First-principles data

DFT (r2SCAN) gives SrIrGa4 [Cmcm] an Ir 5d orbital occupancy per atom of 8.2, an occupied Ir 5d band center relative to the Fermi level of -2.80 eV, a Ga 4s orbital occupancy per atom of 1.2, an occupied Ga 4s band center relative to the Fermi level of -6.04 eV, a Ga 4p orbital occupancy per atom of 2.1 and an occupied Ga 4p band center relative to the Fermi level of -3.04 eV. r2SCAN+rVV10 gives C12H14N4O5 [P-1] a N 2p orbital occupancy per atom of 3.7 and a DOS-weighted average of E − E_VBM over occupied N 2p states of -5.29 eV. DFT (r2SCAN) predicts that Pt4RuW [C2/m, No. 12] has a magnetization M of 0.13 μB/atom. r2SCAN+rVV10 gives Br4CaRbTl [I4mm, No. 107] a mean Bader atomic volume of rubidium of 30.6 Å3, a mean Bader atomic volume of thallium of 36.7 Å3, a mean Bader atomic volume of calcium of 12.8 Å3 and a mean Bader atomic volume of bromine of 42.4 Å3. DFT (r2SCAN) gives MnOSSr [Pnma, No. 62] a hole effective mass along [100] of 5.2 m_0, a hole mass along the b-axis of 8.9 m_0 and an effective hole mass along the crystallographic c axis of 9.0 m_0. r2SCAN+rVV10 gives BiNpBr6 [C2/m] an average volume per atom of 35.1 A^3/atom. DFT (r2SCAN) gives Co2LaZn [R-3m, No. 166] a Zn 3d orbital occupancy per atom of 9.9 and an occupied Zn 3d band center relative to the Fermi level of -7.41 eV. r2SCAN+U+rVV10 shifted to the HSE06 gap predicts that (NH4)2FeF5·H2O [Pbcn, No. 60] has a direct optical absorption onset E_onset at 1 μm⁻¹ of 5.14 eV, a calculated onset energy in excess of the band gap Eg of 0.00 eV, a direct optical absorption onset E_onset at 10 μm⁻¹ of 5.78 eV, an α at 589 nm (direct transitions only) of 0.00 per μm and a theoretical maximum power conversion efficiency of a 0.5 μm thick solar cell from direct absorption of 0.0 %. r2SCAN+U predicts that SrCr10O15 [Cmce] has an energy above the hull (EAH) of 65 meV atom⁻¹ and a ρ_calc of 5.16 g cm⁻³. DFT (r2SCAN) predicts that AlCePt2Si [P4/nmm, No. 129] has a product of resistivity and electron mean free path along the least favourable axis of 28.7 ×10⁻¹⁶ Ω m². DFT (r2SCAN) gives Y2Ir2Si2C [C2/m] a minimum Ir–C interatomic distance of 1.88 Å, a minimum Ir–Si interatomic distance of 2.40 Å and a minimum Y–C interatomic distance of 2.64 Å. DFT (r2SCAN) predicts that AgAu5Ga [P4/mmm] has a shear modulus μ of 18.9 GPa, a Young's modulus E of 53.9 GPa, a Poisson's ratio σ of 0.43, a ρ_calc of 15.3 g cm⁻³, a hydrostatic bulk modulus of 128 GPa and an AU of 1.0. r2SCAN+rVV10 gives Hf2PSe2 [R-3m] (remark: metallic, and in good metals electrons carry most of the heat) a r²SCAN Wiedemann-Franz electronic thermal conductivity κel at 300 K of 14 W m⁻¹ K⁻¹, a bulk-to-shear modulus ratio of 1.53, a longitudinal sound velocity of 3.39 km s⁻¹, a shear wave velocity of 2.00 km s⁻¹, an average sound speed v_avg of 2.22 km s⁻¹, a TD of 236 K and a κL,min of 0.53 W m⁻¹ K⁻¹. DFT (r2SCAN) gives Fe2Ni6Rh [C2/m] a Fe local moment of 3.14 Bohr magnetons and a Rh local moment of 0.79 Bohr magnetons. DFT (r2SCAN) gives Hf2ReRh [Fm-3m] a mean Bader atomic volume of hafnium of 12.8 Å3, a mean Bader atomic volume of rhenium of 23.2 Å3 and a mean Bader atomic volume of rhodium of 20.1 Å3. DFT (r2SCAN) predicts that TbB3O6 [Pbcn] has a Tb 5d orbital occupancy per atom of 1.1, a DOS-weighted average of E − E_VBM over occupied Tb 5d states of -3.14 eV, a B 2p orbital occupancy per atom of 1.1, a DOS-weighted average of E − E_VBM over occupied B 2p states of -5.34 eV, an O 2p orbital occupancy per atom of 4.9 and a DOS-weighted average of E − E_VBM over occupied O 2p states of -3.09 eV.